Computed values

r2SCAN+rVV10 gives the (112) surface of Ca3AgHgN3 in I4mm a surface energy σ of 1.02 J/m².

r2SCAN+rVV10 predicts that a SnGeSeS(001) slab in P21/m has a surface energy σ of 0.23 J/m².